DFT results

Formula; Symmetry; Functional; Result
C9H10EuNO12; P-1; r²SCAN+rVV10; "hole effective mass at 8° from the c axis 14 m₀; hole eff. mass (17° from [1−10]) 25 m₀"
In3Pd4CaBa2; P-4m2; DFT (r2SCAN); "ε2 at 0.5 eV excluding the intraband (Drude) term 65; ε2 at 0.75 eV excluding the intraband (Drude) term 34; ε2 at 1 eV excluding the intraband (Drude) term 28; ε2 at 1.25 eV excluding the intraband (Drude) term 26; ε2 at 1.5 eV excluding the intraband (Drude) term 18; ε2 at 2 eV excluding the intraband (Drude) term 10"
La4P2SeCl; P2/m; r²SCAN+rVV10; "ε′(633 nm) 0.83; imaginary permittivity ε″ at 633 nm 1.5"
PdY3Se2; Fddd; DFT (r2SCAN); "plasma frequency 1.83 eV; root mean square (RMS) electron velocity on the Fermi surface 2.50 ×10⁵ m/s; resistivity–mean free path product (ρλ) 39.2 ×10⁻¹⁶ Ω m²; minimum plasma energy ħω_p 1.69 eV; ωp,max 2.00 eV; resistivity–mean free path product along the best axis 33.0 ×10⁻¹⁶ Ω m²"